Calculated properties

| Formula | Space group | System | Method | Remark | Formation energy [eV/atom] | experiment |
|---|---|---|---|---|---|---|
| Pb3ZnS4 | P-43m | - | PET-OMat-S (machine-learned potential) | - | -0.43 | - |
| VRhPd6 | P4/mmm | - | SevenNet-l3i5 (machine-learned potential) | - | -0.08 | - |
| CdAg3 | C2/m | - | SOGGA | - | -0.05 | - |
| Nb5VRhNi | Pmm2 | - | DFT (r2SCAN) | - | -0.18 | - |
| Nb3V2Te4 | Cm | - | hybrid DFT (HSE06) | doubtful: it includes the strain energy of another functional's geometry | -0.42 | - |
| LaYAl2 | Fm-3m | - | RPA@r2SCAN | doubtful: it includes the strain energy of another functional's geometry | -0.43 | - |
| Ir2PtNi | P4/mmm | - | RPA@r2SCAN | - | 0.09 | - |
| Tl2Al2SeS3 | C2/m | - | DFT (PBEsol) | - | -0.77 | - |
| GeSn2S3Se3 | R3 | - | hybrid DFT (HSE06) | doubtful: it includes the strain energy of another functional's geometry | -0.29 | - |
| HfCu5Au4 | C2/m | - | DFT (PBEsol) | - | -0.16 | - |
| Zr2PdAg3Al2 | P3m1 | - | MACE-MPA-0 (machine-learned potential) | - | -0.31 | - |
| Mn3Sn | Pm-3m | - | DFT (PBEsol) | not the ground state | 0.18 | - |
| CrNi3 | Pmmm | - | DFT (PBEsol) | - | 0.00 | - |
| GaAlNSb | P3m1 | - | hybrid DFT (HSE06) | doubtful: it includes the strain energy of another functional's geometry | 0.06 | - |
| B2 VRu | Pm-3m | started as P4/mmm | MS2 | doubtful: it includes the strain energy of another functional's geometry | -0.26 | - |
| SrMg2AgSi | I4mm | - | DFT (PBEsol) | - | -0.32 | - |
| Mn2Co3Sn | P-3m1 | - | hybrid DFT (HSE06) | doubtful: it includes the strain energy of another functional's geometry | -0.10 | - |
| Cu2HgSiSe4 | I-42m | - | MACE-MPA-0 (machine-learned potential) | - | -0.30 | - |
| Cr2Cu3Ge | P6_3/mmc | - | SevenNet-0 (machine-learned potential) | not the ground state | 0.15 | - |
| Ti2Mo2Ru | I4/mmm | - | DFT (r2SCAN) | - | -0.46 | - |
| TaPt2SSe5 | P3m1 | - | RPA@PBEsol | doubtful: it includes the strain energy of another functional's geometry | -0.53 | - |
| Ga5AlN3As3 | P3m1 | - | PET-OMAD-S (machine-learned potential) | - | -0.25 | - |
| zinc-blende VS | - | - | DFT (PBEsol) | - | -0.60 | VS (phase not stated): formation enthalpy -188 kJ/mol (298 K) |
| KRuO3 | R-3 | - | DFT (r2SCAN) | - | -1.38 | - |